{"compound": "BaCu2O2", "space_group": "I41/amd", "system": "permittivity: HSE06", "method": "an optimally tuned hybrid with spin-orbit coupling and HSE06's permittivity", "calculated band gap [eV]": 3.2}
{"compound": "ordered Ga0.5Al0.5N", "space_group": "P3m1", "method": "HSE06", "calculated least direct gap [eV]": 4.20, "calculated band gap with spin-orbit coupling [eV]": 4.19}
{"compound": "Ga3AlP4", "space_group": "P-43m", "method": "r²SCAN", "volume [Å³/atom]": 20}
{"compound": "AgAlSeS", "space_group": "I212121", "method": "r2SCAN+rVV10", "volume [Å³/atom]": 23}